Simulation summary

Q: What does HSE06 on r2SCAN geometries give for an In atom (bonded to 5 O; 2.64 Å from the defect) at interstitial H (charge +1; as a hydroxyl; nearest metals Zn at 2.3 Å, Zn at 2.4 Å, In at 2.6 Å, Zn at 2.7 Å and Ga at 2.9 Å) in low-density amorphous structure of InGaZnO4 at 4.75 grams per cubic centimetre (remark: such values missed their lab check, which had only other elements; a learned potential made the glass)?
A: The ¹¹⁵In NMR quadrupolar coupling parameter C_Q is 282 MHz.